DFT results

Crystal & Symmetry & Case & Method & Calculated bandgap energy [eV] & measured \\
\hline
cubic diamond (carbon) & - & at 5 GPa & HSE06@PBE & 5.31 & C (diamond, Fd-3m) at ambient pressure: band gap = 5.5 eV (bulk) \\
wurtzite zinc(II) sulfide & - & - & HSE06@PBE & 3.49 & band gap = 3.91 eV (2H, 2 K, gap at Gamma) \\
GaAl2As3 & Imm2 & - & HSE06@PBE & 2.06 & - \\
SrGaSiH & #156 & - & GW (G₀W₀@PBE) & 0.79 & - \\